Compound & Symmetry & Case & Functional & Atomic volume [Å³ per atom] \\
\hline
Ga5AlP4As2 & P3m1 & -1.6% uniaxial strain along [11-20] & PBE & 21.9 \\